the aluminum–hafnium neutral-atom pair in isolation (lowest-energy state found, classical scattering from the repulsive branch, as a function of c.m. collision energy) was studied in scalar-relativistic MP2 (remark: not checked against measurements; less sure, as one determinant describes the pair poorly), where its cross section for momentum transfer at an energy of 100 eV equals 3.90 Å², its cross section for momentum transfer at an energy of 300 eV equals 2.32 Å², its cross section for momentum transfer at an energy of 1000 eV equals 1.18 Å² and its cross section for momentum transfer at an energy of 3000 eV equals 0.595 Å².